DFT results

formula; space group; case; theory; remark; result
HfSeTe; P-3m1; atomically thin sheet, 1 layer thick; LDA; -; density of states within about 0.2 eV of the Fermi level 0.233 states/eV per atom
Mo2S10Ta2W; Cm; atomically thin sheet, 2-layer; rVV10; -; work function 5.98 eV
SrAg2AuGa4; I4/mmm; -; GGA-PBEsol; -; volume 20.4 Å³ per atom
Au2MgY; Fm-3m; In_{Mg}, 1 in every 8 substituted; r²SCAN; -; density of states within about 0.4 eV of the Fermi level 0.479 states/eV per atom
Al4Ir5Mo; P4/mmm; -; GGA-PBEsol; -; volume 13.6 Å³ per atom
hafnium germanate; P2_12_12; O_{i}[0], 24-atom cell, chemical potentials of the pure elements; mBEEF; doubtful: it includes the strain energy of another functional's geometry; formation energy 2.31 eV
H6PtSr2; Cmce; (110) facet, 7.7-Å-thick slab; optB88-vdW; -; electron affinity 1.67 eV
O8TiZr3; I-42m; V_{Zr}[0] (8-fold site), 24-atom cell, chemical potentials of the pure elements; GGA-PBEsol; doubtful: the cell isn't fully relaxed; formation energy 16.65 eV
CNNbTi; P-6m2; -; r²SCAN; -; density of states within about 0.4 eV of the Fermi level 0.477 states/eV per atom
Mo6Nb5Ta; Immm; (001) facet, 6.8-Å-thick slab; r²SCAN; -; work function 4.63 eV
HgS3Zn2; R3m; Mg_{Zn} (site 1 of 2), 1 in every 8 substituted; r²SCAN; -; "lattice constant a 3.932 Å; lattice constant c 29.35 Å; mean distance from the doped site to its 4 nearest neighbours 2.441 Å; change in volume per atom 1.304 %"
AgH4Tl3; Imm2; -; GGA-PBEsol; -; volume 16.6 Å³ per atom
AuS2Sb; P-1; V_{Sb}[0], 32-atom cell, chemical potentials of the pure elements; mBEEF; doubtful: it includes the strain energy of another functional's geometry; formation energy 1.73 eV
TaNbMo4P6; P-6m2; -; HSE; -; density of states within about 0.4 eV of the Fermi level 0.363 states/eV per atom
Ag5Al; P-62m; (10-10) facet, 17.1-Å-thick slab; HSE; -; density of states within about 0.2 eV of the Fermi level 0.240 states/eV per atom
Al3GaInSb5; Cm; -; r²SCAN; -; "theoretical widest gap near the Fermi level 1.004 eV; theoretical gap between filled and empty levels 1.004 eV"